{"formula": "Al5InN6", "sg": "P2/m, no. 10", "xc": "r2SCAN", "computed energy gap [eV]": 4.16}
{"formula": "AgAuO", "sg": "P4/mmm", "case": "at 2.5 GPa", "xc": "revPBE+D3(BJ)", "computed energy gap [eV]": 0.00}